Simulation summary

With HSE06, we obtain for Sc₂Te₃ [Fddd, no. 70] (at 0.5 GPa) a calculated direct gap E_g,dir of 0.620 eV. With PBEsol, we obtain for BaCdH₄F₈ [F222, no. 22] (remark: doubtful) a hole eff. mass (directional harmonic avg.) of 4.813 m0. With r²SCAN, we obtain for KBaHgBi [F-43m] a formation energy from the elements of -0.76 eV per atom. With r²SCAN, we obtain for ZnSnCl6 [R-3] (+3% biaxial strain in the (0001) plane) an energy difference ΔE with respect to the unstrained lattice of 4.847 meV per atom and an average in-plane normal stress (+ tensile, − compressive) of 1.218 GPa. Calculations on RhAuCu₄ [Pmmm, no. 47] (+1.5% biaxial strain in the (001) plane) with r²SCAN yield a cell volume per atom of 13.1 Å³ per atom. With r²SCAN, we obtain for Na2BePbP2 [P3m1] (-1% biaxial strain in the (0001) plane) a cell volume per atom of 21.5 Å³ per atom. Calculations on C20H28F2O4 [P21/c] with rVV10 yield a G_VRH of 6.44 GPa, a VRH-averaged elastic modulus E of 16.70 GPa and an isotropic Poisson ratio (VRH) of 0.297. With HSE06, we obtain for Mg₄La₄BiSb₃O₂ [Amm2, no. 38] a formation energy from the elements of -1.46 eV per atom.